First-principles data

formula	space group	case	method	remark	result
amorphous mixed oxide of indium, gallium and zinc in the atomic proportions 1:1:2	-	Zn atom (bonded to 4 O; 3.38 Å from the defect) at an O vacancy (charge 0; the missing O was bonded to 1 In, 1 Ga and 2 Zn; nearest metals Zn at 1.8 Å, In at 1.9 Å, Zn at 1.9 Å, Ga at 2.5 Å and Zn at 3.4 Å)	HSE06 on r2SCAN geometries	such values missed their lab check; a learned potential made the glass	⁶⁷Zn quadrupolar coupling constant C_Q -26.0 MHz
single Sb adatom on uncoated RuO2(110)	-	without surface reaction	PBEsol	the same calculation in r2SCAN+rVV10 missed its lab check; the slab's magnetism may be an artefact	E_b = E_slab + E_atom − E_slab+atom 3.12 eV
borophosphosilicate glass with three B and two P to 14 Si (modelled as Si28B6P4O75)	-	reaction Si-O + H2S → Si-SH + H-O of one molecule with one Si-O bond, at one 1.6 Å bond picked for a low product, with the attacked Si bonded to 4 O, and the leaving O to 1 B and 1 Si at an angle of 140° to the bond, with the molecule beside it, before it reacts	r2SCAN+rVV10	the glass is a bond-switching model	atoms-in-molecules (AIM) charge on the Si undergoing attack 3.28 e; Bader effective charge of the departing O atom -1.63 e; Bader charge on the S atom of the molecule 0.07 e; Bader charge on the transferred H atom -0.03 e
bixbyite In2O3	-	defect pair of an O vacancy and Hf at the In position, In site surrounded by 6 O atoms averaging 2.19 Å away, m_tot(q = +3) = 0 μB, m_tot(q = +2) = 1 μB	DD-r2SCAN	the pair isn't bound at some charges; the host also self-traps holes; such values missed their lab check	emission FWHM at 0 K for hole capture in charge state +2 0.43 eV
Ta(NH2)I4(ads) → TaI4(ads) + NH2(ads) on ε-TaN(10-11) (N termination)	-	-	r2SCAN+rVV10//rev-vdW-DF2	this method puts whole depositions too far uphill	reaction energy E_rxn, non-interacting separate adsorbates -0.55 eV
an extra Sb atom in amorphous Al2O3	-	charge +1, Fermi level at mid-gap, mean over cells' lowest sites	r²SCAN	not checked against measurements; a learned potential made the glass	dissolution energy with respect to a free Sb atom 0.25 eV
reaction of HF with Si(OH)3–OSi(OH)3 (model compound for SiO2) that cleaves the Si–O linkage in aqueous solution	-	6 extra explicit H2O, [etchant] = 1 M, associative pathway	r2SCAN-D4/SMD//B3LYP-D4	this method missed its lab check	effective activation Gibbs energy at 25 °C (maximum rise above the lowest preceding minimum, reactants included) 37.4 kJ/mol; decadic logarithm of the Eyring–Polanyi rate per bond in s⁻¹ at 25 °C with etchant at 1 mol dm⁻³ 6.2
amorphous HfO2 with 6.7 OH per nm²	-	O atom (in C9H21O3Ti; bonded to C and Ti, and to Hf of the surface) of the adsorbed product of the step O-H* + Ti(OiPr)4 → O-Ti(OiPr)3* + iPrOH, coverage 0.84 per nm²	r2SCAN ΔSCF on r2SCAN+rVV10 geometries	not checked against measurements; one small patch, and a learned potential made the glass; the product may have lower forms	O 1s XPS chemical shift vs. O bonded to C and Ti in gaseous Ti(O-i-Pr)4 -0.80 eV; initial-state part of the O 1s shift (relative to O bonded to C and Ti in gaseous Ti(OiPr)4) 0.10 eV; final-state (screening) part of the O 1s shift (relative to O bonded to C and Ti in gaseous Ti(OiPr)4) -0.90 eV
bilayer of boron phosphide on WSSe (Se-W-S from the bottom) midway between AbA Bc and AbA Ca stacking	-	anion positions in capital letters, lowest plane first, strained to remove the lattice mismatch	rev-vdW-DF2	not checked against measurements	electrostatic potential offset between vacuum plateaus (top minus bottom) -558.4 mV
amorphous gallium-zinc oxide (1:5 Ga:Zn)	-	O atom (bonded to 4 Zn; 3.04 Å from the defect) at interstitial H (charge -1; as a hydroxyl; nearest metals Zn at 2.4 Å, Zn at 2.4 Å, Zn at 2.5 Å, Ga at 2.6 Å and Zn at 2.8 Å)	r²SCAN	such values missed their lab check; a learned potential made the glass; metals trap two of the electrons, and in HSE06 such forms are almost never as stable as charge +1	¹⁷O quadrupole coupling constant (C_Q) 0.95 MHz; asymmetry η_Q of the quadrupole coupling tensor 0.54
splitting of surface-bound SiH2Cl2 into surface-bound SiHCl2 and H on the Ni/Si-terminated (111) face of NiSi already carrying 8.6 CO adsorbates per square nanometer	-	A = 1.16 nm²	rev-vdW-DF2	this method missed its lab check on clean surfaces' barriers; the layer rearranges into a higher form than its reference, and a lower one may exist; the surface itself rearranges; the barrier may be too high, as the path starts above the reactants' lowest state	reverse activation barrier from the separately adsorbed products 1.54 eV
cubic Y2O3	Ia-3, No. 206	Zr at the Y position, charge 0, spin 1/2, on the Y site with 6 O at a mean 2.28 Å, about C3 symmetry, nucleus: Zr with 6 O at 2.17 to 2.25 Å, part of the defect and with the most spin	PBEsol on HSE06 geometries	hardly checked against measurements for such a metal; much of the isotropic part may be the PAW potential's error; the isotropic part is numerically unsure by about 3 MHz; the orbital term is left out, and may be large; the isotropic part lacks core polarization	⁹¹Zr isotropic hyperfine coupling constant -72.8 MHz
an extra Li atom in amorphous GeS2	-	charge +1, mean over cells	r²SCAN	not checked against measurements; a learned potential made the glass; the guest binds to a flaw of the glass in some cells	barrier to diffuse 10 Å from its lowest-energy site 0.38 eV
amorphous In-Zn oxide (In:Zn = 5:1)	-	O atom (bonded to 1 In and 2 Zn; 3.80 Å from the defect) at an O vacancy holding one H (charge -1; as H on metal; the missing O was bonded to 4 In; nearest metals In at 1.9 Å, In at 2.0 Å, In at 2.3 Å, In at 2.9 Å and Zn at 3.7 Å)	HSE06 on r2SCAN geometries	such values missed their lab check; a learned potential made the glass; it may ionize in a larger cell; metals trap two of the electrons, and in HSE06 such forms are almost never as stable as charge +1; the sign means little, as η is near 1	¹⁷O quadrupole coupling constant (C_Q) -3.55 MHz
GaN(10-10) fully covered with Ga–NH2 and N–H groups (one adsorbate per top-layer Ga or N)	-	band of the Ga-N stretch of NH bonded to Ga and Si (mixed with the Si-N stretch of NH bonded to Ga and Si; one mode per cell) at the reacting site after the step N-H* + SiMe3(NMe2) → N-SiMe3* + HNMe2, simulation cell of 1.0 nm²	PBEsol	not checked against measurements; another conformer than in r2SCAN+rVV10; the product may have lower forms; rough, from few k-points	IR intensity per cell summed over both in-plane directions 110 km/mol
reaction HCl* + O* → OH* + Cl* on Al/Ru-terminated RuAl(110)	-	-	harmonic transition-state theory on r2SCAN+rVV10//rev-vdW-DF2	the same calculation in rev-vdW-DF2 missed its lab check on barriers; the slab's lower magnetic state isn't used	log10 of the forward rate constant in site⁻¹ s⁻¹ at 200 °C and unit coverages 13.0; log10 of the forward rate constant in site⁻¹ s⁻¹ at 300 °C and unit coverages 13.0; log10 of the forward rate constant in site⁻¹ s⁻¹ at 400 °C and unit coverages 12.9; lg(k_rev/s⁻¹) at 300 °C, site-normalised, unit coverages 5.0
gaseous ZrHCl2	-	name: dichlorohydridozirconium	binary-encounter-Bethe (BEB) theory on G0W0 levels//ωB97X-D3(BJ)	not checked against measurements	maximum total ionisation cross section by electron impact 12.2 Å²; peak position of the electron-impact ionization cross section 66 eV
TS2 for Si–O cleavage in Si(OH)2F-OSiH3 (SiO2 cluster model) by F⁻ in water	-	6 further explicit waters, etchant at 1 mol/L, associative path; at this point: Si-O breaks	ωB97M-V/SMD//B3LYP-D4	-	bond order (Wiberg) of the Si–O linkage to the departing fragment 0.13; intrinsic atomic orbital (IAO) charge on the Si center 2.01 e; IAO partial charge of the leaving oxygen atom -1.04 e
silicon (100) surface (2×1) whose dimers each carry one hydrogen atom and one NH2 group, with all the groups on the same side of the row	-	surface N atom (bonded to 2 H and Si, and to Si of the adsorbate; donating an H bond to I, donating an H bond to N; level with the adsorbate-free surface's top heavy atom) beside reacted SiH2I2 (split into H2ISi (on N) and I (with no bond to the surface)), surface concentration Γ = 0.85 nm⁻²	r2SCAN ΔSCF on r2SCAN+rVV10 geometries	its lab check passed, but had no case like this; other products may be lower	E_B(N 1s) (adsorbate-free surface E_vac = 0, calibrated to one experimental line) 403.94 eV
Rh(C2H4)2(acac) adsorbed on Rh(211) precovered with 4.5 Si per nm²	-	1.78 nm² cell, acac: acetylacetonate	optB88-vdW//rev-vdW-DF2	the same calculation in rev-vdW-DF2 missed its lab check on clean surfaces; it binds differently on the clean surface	E_ads − E_ads(clean surface), positive if weaker -0.14 eV
tetragonal P4mm PbZr0.5Ti0.5O3(001) ferroelectric capacitor with Ni(001) electrodes under short-circuit boundary conditions	-	17 cation planes, PbO-terminated, ordered alloy, fcc Ni strained to the film, single domain	PBEsol on r2SCAN+rVV10 geometries	not checked against measurements; an interface reacted	out-of-plane E-field in the film (negative if depolarizing) -0.5 MV/cm
Ge_i in amorphous Ta3N5	-	charge q = +4, E_F − E_VBM = E_g/2, mean of the per-cell minimum-energy sites	HSE06 on r2SCAN geometries	not checked against measurements; a learned potential made the glass	dissolution energy with respect to a free Ge atom -5.75 eV
otherwise bare InP(110)	-	reaction Al(CH3)2* → AlCH3* + CH3* (decomposition of an adsorbed fragment; the group's CH3 moves to a surface In atom that is bonded to its site, and its Al atom bonds to a surface P atom that is two bonds from its site) at two bonded surface atoms (In-CH3 and P-Al(CH3)2), surface supercell of 1.47 nm²	r2SCAN+rVV10	the initial surface has a lower form; the surface rearranged as it relaxed	zero-point correction to ΔE_rxn 0.00 eV
ZrHfO4	Pc, No. 7	defect pair of a native O interstitial and W at the Hf position, polar orthorhombic phase, Hf and Zr in alternate (001) planes, charge -1, spin 1/2, about C1 symmetry, nucleus: W with 7 O at 1.85 to 2.24 Å, part of the defect and with the most spin	PBEsol on HSE06 geometries	transition-metal guests' couplings missed their lab check; much of the isotropic part may be the PAW potential's error; the PAW potential made test molecules' isotropic parts too large; the orbital term is left out, and may be large; the isotropic part lacks core polarization	A_iso(¹⁸³W) -100 MHz